First-principles data

hydroxylated α-Al2O3(0001), with 15.3 bridging OH per nm², intact adsorbed Hf(NEtMe)4, coverage 0.73 per nm² / r2SCAN on r2SCAN+rVV10 geometries / vacuum level with the adsorbate relative to that of the adsorbate-free surface: -0.18 eV
amorphous phase of Ga2O3, reaction Ga-O + H2S → Ga-SH + H-O of one molecule with one Ga-O bond, single typical site: bond length 1.85 Å, Ga under attack with 5 O neighbors, departing O with 2 Ga neighbors and a bond angle of 126° / transition-state theory on r2SCAN+rVV10 (remark: not checked against measurements; a learned potential made the glass; other bonds change too; may be several orders of magnitude too high; the search is unsure in glasses with a metal; rough, as the saddle's unstable mode wasn't resolved; the attacked bond doesn't fully break; no tunnelling or back reaction) / log₁₀ k (k in s⁻¹, from the reactant complex, 25 °C): 5.7 / log10 of the rate in s⁻¹, normalized per bond, at the equilibrium gas loading for 1 bar and 25 °C: -29.9
(101)-oriented α-cristobalite SiO2 with a single-silanol surface concentration of 4.9 × 10¹⁴ cm⁻², Zr atom (in a molecule with no bond to the surface; bonded to 4 N) of intact adsorbed Zr(NEtMe)4, adsorbed at a surface density of 0.61 × 10¹⁴ per cm² / r2SCAN ΔSCF on r2SCAN+rVV10 geometries (remark: its lab check passed, but had no case like this; its calibration, in a metal, may not carry over; at best metastable, as a reacted form is lower; less sure for a transition metal in a compound) / BE(Zr 3d5/2) relative to E_vac of the surface prior to adsorption (single-line experimental calibration): 185.46 eV
Ga7AlAs8 (space group F-43m), Si on Ga's site, an ordered alloy, on the 4a site with 4 As neighbours at a mean 2.46 Å, with the pure elements as reservoirs / HSE06 hybrid DFT (remark: not checked against measurements) / formation energy (E_F = E_g/2): 0.95 eV / favoured charge state with the Fermi energy at the middle of the band gap: 1 e / E_form at the VBM (q = +1): 0.21 eV
gas-phase silylation reaction BBr3 + SiHCl3 → BBr2SiCl3 + HBr / ωB97M-V//ωB97X-D3(BJ) (remark: not checked against measurements) / ΔH of reaction at 298 K: 74.3 kJ mol⁻¹ / Gibbs free energy of reaction at 100 °C and 1 bar: 77.7 kJ mol⁻¹ / Gibbs free energy of reaction at 200 °C and 1 bar: 79.5 kJ mol⁻¹ / Gibbs free energy of reaction at 300 °C and 1 bar: 81.3 kJ mol⁻¹ / Gibbs free energy of reaction at 400 °C and 1 bar: 83.2 kJ mol⁻¹
hydrogen-covered AlN(000-1), neutral Y atom on Al's site, three-quarter H coverage of the outermost atoms, 1.00 nm² cell / r2SCAN+rVV10 (remark: includes a rearrangement of the surface) / change in the cell's outward dipole (with Y in the fourth atomic layer, from the slab with Y in the sixth atomic layer): 0.07 e Å
near-interface Ga dangling bond (three N neighbours) with an extra F, Si3N4 on polar-face GaN, in the GaN, 0.6 Å away from interface 1 with Si3N4, gallium face (0001) / r2SCAN meta-GGA (remark: one site in one model; the site was built around H, so may be tight; a lower structure may be missing; the passivant also bonds to other atoms; not checked against measurements) / E_b (positive = bound) vs. F_i at 4.9 Å depth in GaN, E_F = (E_V + E_C)/2 of GaN: 4.77 eV
lone cobalt atom on ruthenium (0001) carrying 25% of a monolayer of nitrogen / r2SCAN+rVV10 (remark: this method missed its lab check on metal adatoms; the slab's magnetism may be an artefact; the added element's arrangement is assumed) / energy change on adsorbing an isolated atom on the surface (negative if bound): -3.727 eV
HfZrO4 (space group Cmmm), Cr on Zr's site / r2SCAN with HSE06 band edges (remark: such peaks were too low in GaN; this method missed its lab check on levels) / photoluminescence peak energy for radiative recombination of a conduction-band electron with the defect in charge state 0: 2.74 eV
the gas-phase ligand exchange ScCp2Cl + AlCl3 → ScCpCl2 + AlCpCl2 / collision-limit rate theory on ωB97M-V//ωB97X-D3(BJ) (remark: not checked against measurements; no saddle was found, and the real rate may be far lower; the pair may be trapped as a complex) / common logarithm of an upper bound on the second-order rate coefficient in cm³ molecule⁻¹ s⁻¹ at 100 °C in the infinite-pressure limit: -15.2 / common logarithm of an upper bound on the second-order rate coefficient in cm³ molecule⁻¹ s⁻¹ at 200 °C in the infinite-pressure limit: -13.7 / common logarithm of an upper bound on the second-order rate coefficient in cm³ molecule⁻¹ s⁻¹ at 300 °C in the infinite-pressure limit: -12.6 / common logarithm of an upper bound on the second-order rate coefficient in cm³ molecule⁻¹ s⁻¹ at 400 °C in the infinite-pressure limit: -11.9
single interstitial Re atom in a-Ti38B25N37, seeded in the largest open-volume sites and relaxed, site-averaged / r2SCAN meta-GGA (remark: this method missed its lab check; a learned potential made the glass; other atoms move most in some hops; single hops understate the barrier to diffusion) / energy barrier of the most facile single hop: 2.08 eV / transition-state solution energy for the easiest hop, relative to bulk rhenium: 3.05 eV
dangling bond of O3≡Si• type near the SiO2/Si0.5Ge0.5(001) interface (Si0.5Ge0.5 strained to Si), 3.6 Å into the amorphous SiO2 from interface 2, total charge 0, reaction: Si-H + H2O → Si-OH + H2 / RPBE (remark: one path at one site in one model; an end point may not be fully relaxed; not checked against measurements) / energy of the reaction's starting structure, taking the isolated uncharged passivated site plus H2O in vacuum as zero: 0.27 eV / relative energy of the transition structure (zero: neutral passivated defect alone + gaseous H2O): 1.67 eV
the reaction SiH2I2* → SiH2I* + I* on Si-terminated TaSi2(10-12) precovered with 6.5 I per nm², 1.53 nm² cell / RPBE//rev-vdW-DF2 (remark: the barrier may be far too high, as the path may not begin at the reactant's lowest pose; the layer rearranges into a higher form than its reference, and a lower one may exist; the search may have missed a lower arrangement of the layer; it binds differently on the clean surface) / change in transition-state energy from the clean surface, with both energies relative to the gas: 3.59 eV
Si cluster model Si(SiH3)F2-H undergoing Si-H oxidation by aqueous ClO⁻, stepwise oxidative pathway, 1 M etchant, 3 added explicit waters / B3LYP-D4/C-PCM (remark: this method missed its lab check; only the oxidant's O transfer was searched, and its Cl transfer may be much faster) / Gibbs free energy increase at 25 °C between the two points that define the ωB97M-V barrier: 32.6 kJ mol⁻¹
phosphorus at the Σ13 (510)[001] symmetric tilt boundary of face-centered cubic Cu, energetically preferred site, 0.98 nm² of boundary area per solute atom / r2SCAN meta-GGA / shortest P–Cu interatomic distance involving the solute: 2.25 Å / q_Bader of the P solute: -0.56 e / Voronoi volume of the P solute: 11.6 Å³
bixbyite yttrium sesquioxide, silicon–nitrogen complex (SiY–NO), charge +1, C1 symmetry, local vibrational mode: the highest of 5, shared by the defect's Si and N / PBEsol at r2SCAN's lattice (remark: its lab check passed, but had no case like this) / harm. freq.: 745 cm-1
gaseous B2Br4, name: diboron tetrabromide / G0W0@ωB97X-D3(BJ)//ωB97X-D3(BJ) (remark: not checked against measurements) / ionisation energy of occupied level 9, counted from the highest, degenerate levels grouped: 24.5 eV / ionisation energy of occupied level 10, counted from the highest, degenerate levels grouped: 25.3 eV
a shorted capacitor of tetragonal (P4mm) BaTiO3 (001) between Pt(001) electrodes, 17 cation planes thick, ending in TiO2, fcc Pt strained to fit the film, abrupt single-domain model, with Sn in place of all the outermost cations at its top interface, polarized toward the top interface, reached by spontaneous reversal from the opposite polarity / PBEsol on r2SCAN+rVV10 geometries (remark: not checked against measurements; carriers spilled into the film in r2SCAN+rVV10, so barriers and fields reflect a pinned band edge, not the interface in the reference capacitor) / shift of the top interface's electron barrier from the stoichiometric interface's (with the stoichiometric capacitor polarized the opposite way): 1.07 eV
amorphous oxide with a metal composition of In:Ga:Zn = 10:1:1, 9 non-hydroxyl O atoms (those within 4 Å of the defect) at interstitial H (charge +1; as a hydroxyl; nearest metals In at 2.4 Å, In at 2.6 Å, In at 2.7 Å, In at 2.8 Å and In at 3.1 Å) / r2SCAN meta-GGA (remark: not checked against measurements; a learned potential made the glass; without the cell's charged background, about 0.2 eV higher per unit of positive charge) / average defect-induced change in the initial-state O 1s binding energy of the same atoms: 0.08 eV
V_O with added H near the a-Al2O3/a-InGaZnO4 interface, 6.6 angstroms inside the InGaZnO4 (amorphous) from interface 2 / HISS (remark: one site in one model; a lower structure may be missing; the passivant doesn't stay bonded at the defect; includes a wider rearrangement of the stack; its depth differs with its charge; not checked against measurements) / energy released on binding a free H atom, with the defect in charge state +2 both before and after: 2.07 eV
the gas-phase protolysis BBr3 + (CH3)2NNH2 → BBr2NHN(CH3)2 + HBr / r2SCAN-D4//ωB97X-D3(BJ) / ΔH of reaction at 298 K: -69.5 kJ mol⁻¹
bilayer of WSiGeN4 (N-Ge-N-W-N-Si-N from the bottom) on WSiGeN4 (N-Si-N-W-N-Ge-N from the bottom) in AbBcBbA BcCaCcB stacking, sites labeled bottom to top, uppercase for anions and lowercase for cations / HSE06 on r2SCAN+rVV10 geometries (remark: not checked against measurements) / computed bandgap: 2.06 eV
CH3CCHC adsorbed on the Ir (100) facet / rev-vdW-DF2 (remark: this method missed its lab check) / E_form using CH4 gas and H2 gas as references: 3.00 eV
Br/Si(100)-(2×1) (two Br per dimer, one on each atom), one impact of a neutral 25 eV Ne atom, θ = 0°, impact point 0.1 Å from the uppermost Si atom, impact parameter 0.77 Å to an Br at +2.1 Å and 0.10 Å to an Si at 0 Å relative to the top, T_s = 0 K, depth positive below the highest host atom, negative above / r2SCAN molecular dynamics (remark: one trajectory, not a mean) / kinetic energy (KE) of the substrate atoms at a simulation time of 27.1 fs: 8.53 eV / kinetic energy (KE) of the substrate atoms at a simulation time of 33.1 fs: 8.96 eV / kinetic energy (KE) of the substrate atoms at a simulation time of 42.5 fs: 13.83 eV / kinetic energy (KE) of the substrate atoms at a simulation time of 49.8 fs: 14.40 eV / kinetic energy (KE) of the substrate atoms at a simulation time of 63.7 fs: 13.07 eV / kinetic energy (KE) of the substrate atoms at a simulation time of 70.6 fs: 12.32 eV
H loss from Si3H8* to give SiH3SiHSiH3* and H* on the Si-terminated (10-12) facet of NbSi2 already carrying 9.1 Cl adatoms per nm², A = 1.53 nm² / RPBE//rev-vdW-DF2 (remark: the layer has a lower arrangement that the search missed; the barrier may be too high, as the path starts above the reactants' lowest state; the surface itself rearranges; the layer rearranges into a higher form than its reference, and a lower one may exist; the search may have missed a lower arrangement of the layer; may include a further rebuilding of the surface; it binds differently on the clean surface) / change in transition-state energy from the clean surface, with both energies relative to the gas: 3.01 eV
tungsten interfacial diffusion at the coincidence-lattice interface of Cu(111) against Si3N4(0001) in its β phase, 9:1 coincidence cell, rotation angle 0°, Si3N4 strained by -0.3% and -0.3% / r2SCAN meta-GGA (remark: this method missed its lab check; an idealized interface; may depend on the cell's width) / minimum activation energy over directions, referenced to bulk diffusion: -0.24 eV / lowest grain-boundary diffusion activation energy relative to bulk, including the segregation energy: -0.84 eV
RuCl2(CO)3* → RuCl(CO)3* + Cl* on Ru/Si-terminated RuSi(110) (CsCl-type) with 4.1 I per nm² already adsorbed, A = 0.97 nm² / rev-vdW-DF2 (remark: this method missed its lab check on clean surfaces' barriers) / activation energy (E_a) relative to the adsorbed reactant state: 0.84 eV
NaCl (common salt) (space group Fm-3m, no. 225), tensile loading in the [100] direction, uniaxial stress state / r2SCAN meta-GGA (remark: past the first instability in r2SCAN) / transverse strain along [010] at 10.6% tensile strain: -1.3 % / transverse strain along [010] at 11.2% tensile strain: -1.4 % / transverse strain along [010] at 11.9% tensile strain: -1.5 % / transverse strain along [010] at 12.5% tensile strain: -1.5 % / transverse strain along [010] at 13.1% tensile strain: -1.6 % / transverse strain along [010] at 13.8% tensile strain: -1.6 %
single Si adatom on the mixed Si–W-terminated C11b WSi2(110) surface, bulk-terminated surface / r2SCAN + transition-state theory with r2SCAN vibrations (remark: this method missed its lab check on pure metals' adatoms; this ideal face wouldn't be stable in equilibrium) / base-10 logarithm of the defect diffusion coefficient (cm²/s) across [-110] at 300 °C: -7.9
the aqueous cleavage of the Si-N bond of SiF3-N(CH3)SiH3 (a cluster model of SiCN) by OH⁻, 3 further explicit waters, etchant at 1 mol/L, associative path / r2SCAN-D4/SMD//B3LYP-D4 (remark: this method missed its lab check; ωB97M-V's Si-N barriers are far below those from measured etch rates) / ΔG‡ at 25 °C (maximum rise in G from the reactants or any prior minimum): 35.4 kJ mol⁻¹ / base-10 logarithm of the per-bond Eyring rate in s⁻¹ at 25 °C and an etchant concentration of 1 mol L⁻¹: 6.6
non-polar orthorhombic (Pbcn) HfO2 with S on 1.56% of the anion sites, variable-cell relaxation to zero stress, Hf32O63S supercell / r2SCAN meta-GGA (remark: not checked against measurements) / total energy difference with respect to the polar Pca2_1 polymorph: 3.2 meV per formula unit
overall reaction HfCl4 (g) + Si3H8 (g) → HfSi (s) + 2SiCl2 (g) + 4H2 (g) / RPBE//rev-vdW-DF2 (remark: this method missed its lab check, putting depositions too far uphill) / ΔE_rxn (electronic): 3.61 eV / ΔG at 200 °C with each gas at 1 bar: 1.21 eV / ΔG at 300 °C with each gas at 1 bar: 0.76 eV / ΔG at 400 °C with each gas at 1 bar: 0.31 eV